LDA gives Hf₀.₅Zr₀.₅O₂ in the polar orthorhombic Pca2_1 structure with La replacing 6.25% and Ce replacing 3.12% of the cations, charge-balanced by vacancies on 1.56% of the O sites (stress-free, single Zr₁₅Hf₁₄La₂CeO₆₃ special quasirandom structure, collective polarization reversal through the Pbcm intermediate with oxygen crossing the cation planes) (remark: the same calculation in r2SCAN+rVV10 missed its lab check; real films switch at far lower fields) an intrinsic switching field from the maximum slope of the energy path, forward of 16.5 MV/cm and a homogeneous-switching coercive field from the path's steepest slope, backward of 16.4 MV/cm. r²SCAN predicts that Zr-substituted wurtzite AlN (cation-site fraction 6.25%) with compensating cation vacancies (cation-site fraction 2.08%) ((0001)-oriented film at -3% epitaxial strain, biaxial, one Al₄₄Zr₃N₄₈ special quasirandom structure, uniform switching through the hexagonal layered (h-BN-type) phase) (remark: the same calculation in r2SCAN+rVV10 missed its lab check; real films switch at far lower fields) has an intrinsic switching field from the maximum slope of the energy path, forward of 44.0 MV/cm and a homogeneous-switching coercive field from the path's steepest slope, backward of 44.0 MV/cm. LDA predicts that Pca2₁ ZrO₂ with 6.25% Sc on cation sites and 3.12% H on anion sites (stress-free, single Zr₃₀Sc₂O₆₂H₂ special quasirandom structure, collective polarization reversal through the Pbcm intermediate with oxygen crossing the cation planes) (remark: the same calculation in r2SCAN+rVV10 missed its lab check; real films switch at far lower fields) has an intrinsic switching field from the maximum slope of the energy path, forward of 13.8 MV/cm and a homogeneous-switching coercive field from the path's steepest slope, backward of 13.9 MV/cm. r2SCAN+rVV10 predicts that polar orthorhombic HfO₂ (space group 29) with cation-site La at 6.25% and compensating O vacancies on 1.56% of the O sublattice (film orientation (111), biaxial strain 0%, one Hf₃₀La₂O₆₃ SQS, switching path: uniform, via tetragonal) (remark: this method missed its lab check; the tetragonal structure is distorted; real films switch at far lower fields) has an intrinsic switching field from the maximum slope of the energy path, forward of 20.4 MV/cm and a homogeneous-switching coercive field from the path's steepest slope, backward of 9.2 MV/cm. LDA gives HfO₂ (Pca2₁) doped with Ti at 12.5% of the cation sublattice ((111)-oriented film at 0% epitaxial strain, biaxial, one Hf₂₈Ti₄O₆₄ special quasirandom structure, uniform switching through the Pbcm phase, oxygen ions passing through the cation planes) (remark: the same calculation in r2SCAN+rVV10 missed its lab check; real films switch at far lower fields) an intrinsic switching field from the maximum slope of the energy path, forward of 16.7 MV/cm and a homogeneous-switching coercive field from the path's steepest slope, backward of 17.2 MV/cm. r2SCAN+rVV10 gives wurtzite AlN co-doped with Zn (4.17% of cation sites) and Sn (4.17% of cation sites) (σ = 0, Al₄₄Zn₂Sn₂N₄₈ SQS (one configuration), homogeneous P reversal, wurtzite → h-BN-like → inverted wurtzite) (remark: this method missed its lab check; real films switch at far lower fields) an intrinsic switching field from the maximum slope of the energy path, forward of 31.6 MV/cm and a homogeneous-switching coercive field from the path's steepest slope, backward of 32.0 MV/cm. GGA-PBEsol gives Hf₀.₅Zr₀.₅O₂ (Pca2₁) doped with Ti at 12.5% of the cation sublattice ((111) film, +2% biaxial strain, Hf₁₄Zr₁₄Ti₄O₆₄ SQS cell, homogeneous polarization switching with polar and spacer layers interchanged) (remark: the same calculation in r2SCAN+rVV10 missed its lab check; real films switch at far lower fields) an intrinsic switching field from the maximum slope of the energy path, forward of 9.3 MV/cm and a homogeneous-switching coercive field from the path's steepest slope, backward of 8.9 MV/cm. r²SCAN predicts that polar orthorhombic HfO₂ (space group 29) with cation-site Sc at 6.25% and compensating O vacancies on 1.56% of the O sublattice ((111)-oriented film at -1% epitaxial strain, biaxial, one Hf₃₀Sc₂O₆₃ special quasirandom structure, uniform switching through the Pbcm phase, oxygen ions passing through the cation planes) (remark: the same calculation in r2SCAN+rVV10 missed its lab check; real films switch at far lower fields) has an intrinsic switching field from the maximum slope of the energy path, forward of 18.7 MV/cm and a homogeneous-switching coercive field from the path's steepest slope, backward of 18.6 MV/cm. LDA gives wurtzite ZnO co-doped with Li (25% of cation sites) and Al (25% of cation sites) (σ = 0, Zn₂₄Li₁₂Al₁₂O₄₈ SQS (one configuration), homogeneous P reversal, wurtzite → h-BN-like → inverted wurtzite) (remark: the same calculation in r2SCAN+rVV10 missed its lab check; real films switch at far lower fields) an intrinsic switching field from the maximum slope of the energy path, forward of 13.7 MV/cm and a homogeneous-switching coercive field from the path's steepest slope, backward of 14.2 MV/cm. r²SCAN gives ZrO₂ in the polar orthorhombic (Pca2₁) phase with anion-site N (3.12%) and compensating vacancies on 1.56% of the O sites (biaxially strained (-2%) (001) film, Zr₃₂O₆₁N₂ cell, single-domain reversal with the polar and non-polar spacer layers swapping roles) (remark: the same calculation in r2SCAN+rVV10 missed its lab check; real films switch at far lower fields) an intrinsic switching field from the maximum slope of the energy path, forward of 8.7 MV/cm and a homogeneous-switching coercive field from the path's steepest slope, backward of 5.2 MV/cm. GGA-PBEsol predicts that wurtzite AlN co-doped with Mg (25% of cation sites) and Sn (25% of cation sites) (σ = 0, Al₂₄Mg₁₂Sn₁₂N₄₈ SQS (one configuration), homogeneous P reversal, wurtzite → h-BN-like → inverted wurtzite) (remark: the same calculation in r2SCAN+rVV10 missed its lab check; real films switch at far lower fields) has an intrinsic switching field from the maximum slope of the energy path, forward of 22.0 MV/cm and a homogeneous-switching coercive field from the path's steepest slope, backward of 21.0 MV/cm. r2SCAN+rVV10 predicts that wurtzite AlN co-doped with Mg (16.7% of cation sites) and Hf (16.7% of cation sites) ((0001)-oriented film at -3% epitaxial strain, biaxial, one Al₃₂Mg₈Hf₈N₄₈ special quasirandom structure, uniform switching through the hexagonal layered (h-BN-type) phase) (remark: this method missed its lab check; real films switch at far lower fields) has an intrinsic switching field from the maximum slope of the energy path, forward of 38.1 MV/cm and a homogeneous-switching coercive field from the path's steepest slope, backward of 37.7 MV/cm. r²SCAN predicts that polar orthorhombic ZrO₂ (space group 29) with cation-site Nd at 6.25% and compensating O vacancies on 1.56% of the O sublattice (film orientation (111), biaxial strain +2%, one Zr₃₀Nd₂O₆₃ SQS, switching path: uniform, via tetragonal) (remark: the same calculation in r2SCAN+rVV10 missed its lab check; probably an upper bound; the tetragonal structure is distorted; real films switch at far lower fields) has an intrinsic switching field from the maximum slope of the energy path, forward of 13.4 MV/cm and a homogeneous-switching coercive field from the path's steepest slope, backward of 3.8 MV/cm. LDA gives Ca-doped wurtzite ZnO with Ca on 8.33% of cation sites ((0001)-oriented film at 0% epitaxial strain, biaxial, one Zn₄₄Ca₄O₄₈ special quasirandom structure, uniform switching through the hexagonal layered (h-BN-type) phase) (remark: the same calculation in r2SCAN+rVV10 missed its lab check; real films switch at far lower fields) an intrinsic switching field from the maximum slope of the energy path, forward of 28.1 MV/cm and a homogeneous-switching coercive field from the path's steepest slope, backward of 28.0 MV/cm. r²SCAN gives wurtzite Al₀.₇₅Sc₀.₂₅N co-doped with Zn (2.08% of cation sites) and Hf (2.08% of cation sites) (σ = 0, Al₃₄Sc₁₂HfZnN₄₈ SQS (one configuration), homogeneous P reversal, wurtzite → h-BN-like → inverted wurtzite) (remark: the same calculation in r2SCAN+rVV10 missed its lab check; real films switch at far lower fields) an intrinsic switching field from the maximum slope of the energy path, forward of 17.8 MV/cm and a homogeneous-switching coercive field from the path's steepest slope, backward of 16.8 MV/cm. r2SCAN+rVV10 gives wurtzite GaN co-doped with Mg (12.5% of cation sites) and Sn (12.5% of cation sites) (σ = 0, Ga₃₆Mg₆Sn₆N₄₈ SQS (one configuration), homogeneous P reversal, wurtzite → h-BN-like → inverted wurtzite) (remark: this method missed its lab check; real films switch at far lower fields) an intrinsic switching field from the maximum slope of the energy path, forward of 32.8 MV/cm and a homogeneous-switching coercive field from the path's steepest slope, backward of 32.9 MV/cm. GGA-PBEsol gives polar orthorhombic ZrO₂ (space group Pca2₁) ((011)-oriented layer strained biaxially by -1%, whole-crystal polarization flip in which oxygen goes through the planes of metal atoms, by way of Pbcm) (remark: the same calculation in r2SCAN+rVV10 missed its lab check; real films switch at far lower fields) an intrinsic switching field from the maximum slope of the energy path, forward of 14.7 MV/cm and a homogeneous-switching coercive field from the path's steepest slope, backward of 14.7 MV/cm. r²SCAN predicts that Mg-doped, O-deficient Pca2_1 HfO₂ with Mg on 3.12% of cation sites and O vacancies on 1.56% (charge-compensating) plus 1.56% (uncompensated) of the O sites (stress-free cell, one SQS of composition Hf₃₁MgO₆₂, uniform +P to -P reversal, polar ↔ spacer layers) (remark: the same calculation in r2SCAN+rVV10 missed its lab check; real films switch at far lower fields) has an intrinsic switching field from the maximum slope of the energy path, forward of 16.4 MV/cm and a homogeneous-switching coercive field from the path's steepest slope, backward of 11.5 MV/cm. LDA gives wz-ZnO alloyed with S at an anion fraction of 8.33% (stress-free conditions, Zn₄₈O₄₄S₄ computational cell, concerted polarization reversal of the whole cell via the layered hexagonal geometry) (remark: the same calculation in r2SCAN+rVV10 missed its lab check; real films switch at far lower fields) an intrinsic switching field from the maximum slope of the energy path, forward of 24.2 MV/cm and a homogeneous-switching coercive field from the path's steepest slope, backward of 24.3 MV/cm. GGA-PBEsol predicts that polar orthorhombic Hf₀.₂₅Zr₀.₇₅O₂ (space group 29) with cation-site Ba at 6.25% and compensating O vacancies on 3.12% of the O sublattice (stress-free, single Zr₂₃Hf₇Ba₂O₆₂ special quasirandom structure, collective polarization reversal through the Pbcm intermediate with oxygen crossing the cation planes) (remark: the same calculation in r2SCAN+rVV10 missed its lab check; real films switch at far lower fields) has an intrinsic switching field from the maximum slope of the energy path, forward of 15.8 MV/cm and a homogeneous-switching coercive field from the path's steepest slope, backward of 15.8 MV/cm. r²SCAN predicts that Y/V co-substituted Pca2₁ ZrO₂ (Y on 9.38% of cation sites, V on 9.38% of cation sites) (stress-free cell, one SQS of composition Zr₂₆Y₃V₃O₆₄, uniform +P to -P reversal, polar ↔ spacer layers) (remark: the same calculation in r2SCAN+rVV10 missed its lab check; the polar phase is strongly distorted; real films switch at far lower fields) has an intrinsic switching field from the maximum slope of the energy path, forward of 3.3 MV/cm and a homogeneous-switching coercive field from the path's steepest slope, backward of 3.5 MV/cm. LDA predicts that wurtzite AlN with Ca on 16.7% of the cation sites and Ti on 16.7% of the cation sites ((0001) film at -1% biaxial strain, one quasi-random Al32Ca8Ti8N48 cell, uniform polarization reversal through the layered hexagonal structure) (remark: the same calculation in r2SCAN+rVV10 missed its lab check; real films switch at far lower fields) has an intrinsic switching field from the maximum slope of the energy path, forward of 33.4 MV/cm and a homogeneous-switching coercive field from the path's steepest slope, backward of 32.0 MV/cm. r²SCAN gives polar orthorhombic ZrO₂ (space group 29) with cation-site La at 6.25% and compensating O vacancies on 1.56% of the O sublattice ((111)-oriented film at -2% epitaxial strain, biaxial, one Zr₃₀La₂O₆₃ special quasirandom structure, uniform switching through the Pbcm phase, oxygen ions passing through the cation planes) (remark: the same calculation in r2SCAN+rVV10 missed its lab check; real films switch at far lower fields) an intrinsic switching field from the maximum slope of the energy path, forward of 13.6 MV/cm and a homogeneous-switching coercive field from the path's steepest slope, backward of 13.5 MV/cm. r2SCAN+rVV10 gives HfO₂ (Pca2₁) doped with Ti at 6.25% of the cation sublattice ((001)-oriented film at +1% epitaxial strain, biaxial, one Hf₃₀Ti₂O₆₄ special quasirandom structure, uniform switching through the Pbcm phase, oxygen ions passing through the cation planes) (remark: this method missed its lab check; real films switch at far lower fields) an intrinsic switching field from the maximum slope of the energy path, forward of 16.5 MV/cm and a homogeneous-switching coercive field from the path's steepest slope, backward of 16.5 MV/cm. r2SCAN+rVV10 gives wurtzite GaN with Gd on 33.3% of the cation sites ((0001) film at -1% biaxial strain, one quasi-random Ga32Gd16N48 cell, uniform polarization reversal through the layered hexagonal structure) (remark: this method missed its lab check; real films switch at far lower fields) an intrinsic switching field from the maximum slope of the energy path, forward of 32.9 MV/cm and a homogeneous-switching coercive field from the path's steepest slope, backward of 34.8 MV/cm. GGA-PBEsol predicts that polar orthorhombic HfO₂ (space group 29) with cation-site Gd at 12.5% and compensating O vacancies on 3.12% of the O sublattice ((001)-oriented film at +2% epitaxial strain, biaxial, one Hf₂₈Gd₄O₆₂ special quasirandom structure, uniform switching through the Pbcm phase, oxygen ions passing through the cation planes) (remark: the same calculation in r2SCAN+rVV10 missed its lab check; real films switch at far lower fields) has an intrinsic switching field from the maximum slope of the energy path, forward of 16.9 MV/cm and a homogeneous-switching coercive field from the path's steepest slope, backward of 28.7 MV/cm. GGA-PBEsol gives wurtzite Zn0.67Mg0.33O with Zr on 2.08% of the cation sites and compensating vacancies on 2.08% of the cation sites (stress-free, one quasi-random Zn30Mg16ZrO48 cell, uniform polarization reversal through the layered hexagonal structure) (remark: the same calculation in r2SCAN+rVV10 missed its lab check; real films switch at far lower fields) an intrinsic switching field from the maximum slope of the energy path, forward of 6.2 MV/cm and a homogeneous-switching coercive field from the path's steepest slope, backward of 8.4 MV/cm. r²SCAN predicts that wurtzite AlN with Zn on 4.17% of the cation sites and Ge on 4.17% of the cation sites (stress-free, one quasi-random Al44Zn2Ge2N48 cell, uniform polarization reversal through the layered hexagonal structure) (remark: the same calculation in r2SCAN+rVV10 missed its lab check; real films switch at far lower fields) has an intrinsic switching field from the maximum slope of the energy path, forward of 34.2 MV/cm and a homogeneous-switching coercive field from the path's steepest slope, backward of 35.2 MV/cm. LDA gives polar orthorhombic Hf₀.₂₅Zr₀.₇₅O₂ (space group 29) with cation-site Gd at 6.25% and compensating O vacancies on 1.56% of the O sublattice (zero stress, one Zr₂₃Hf₇Gd₂O₆₃ SQS supercell, coherent switching path through the t-phase) (remark: the same calculation in r2SCAN+rVV10 missed its lab check; real films switch at far lower fields) an intrinsic switching field from the maximum slope of the energy path, forward of 8.0 MV/cm and a homogeneous-switching coercive field from the path's steepest slope, backward of 7.0 MV/cm. GGA-PBEsol predicts that polar orthorhombic Hf₀.₅Zr₀.₅O₂ (space group 29) with cation-site Mg at 6.25% and compensating O vacancies on 3.12% of the O sublattice ((001) film, +2% biaxial strain, Hf₁₅Zr₁₅Mg₂O₆₂ SQS cell, homogeneous polarization switching with polar and spacer layers interchanged) (remark: the same calculation in r2SCAN+rVV10 missed its lab check; real films switch at far lower fields) has an intrinsic switching field from the maximum slope of the energy path, forward of 25.8 MV/cm and a homogeneous-switching coercive field from the path's steepest slope, backward of 22.3 MV/cm. r2SCAN+rVV10 predicts that polar orthorhombic Hf₀.₅Zr₀.₅O₂ (space group 29) with cation-site Li at 6.25% and compensating O vacancies on 4.69% of the O sublattice (stress-free, single Hf₁₅Zr₁₅Li₂O₆₁ special quasirandom structure, collective polarization reversal through the Pbcm intermediate with oxygen crossing the cation planes) (remark: this method missed its lab check; the polar phase is strongly distorted; real films switch at far lower fields) has an intrinsic switching field from the maximum slope of the energy path, forward of 20.4 MV/cm and a homogeneous-switching coercive field from the path's steepest slope, backward of 15.7 MV/cm. LDA predicts that Sc/W co-substituted Pca2₁ HfO₂ (Sc on 6.25% of cation sites, W on 3.12% of cation sites) (zero stress, one Hf₂₉Sc₂WO₆₄ SQS supercell, coherent switching path through the t-phase) (remark: the same calculation in r2SCAN+rVV10 missed its lab check; real films switch at far lower fields) has an intrinsic switching field from the maximum slope of the energy path, forward of 17.0 MV/cm and a homogeneous-switching coercive field from the path's steepest slope, backward of 17.6 MV/cm.